First-principles data

Cs$_2$RbBiCl$_6$ [No. 14]
functional: r2SCAN+rVV10
hole mass (normal to the ab plane): 3.4 m_e
hole mass (along b): 3.7 m_e
hole mass (along a): 4.6 m_e

TaPt [No. 51]
functional: r2SCAN
calculated band gap: 0.00 eV
observed: TaPt (phase not stated): band gap 0 eV (a metal, no gap)

AgHBr [No. 69]
functional: r2SCAN+rVV10
energy above hull: 59 meV/atom
cohesive energy: 2.56 eV/atom
density: 4.85 g/cm³

Mn2Ru [P63/mmc], 99Ru Mössbauer spectrum
functional: r2SCAN
isomer shift against Ru metal (Ru): -0.20 mm/s
quadrupole coupling (Ru): 0.15 mm/s
field gradient Vzz (Ru): 1.92 ×10²¹ V/m²
field gradient's asymmetry (Ru): 0.27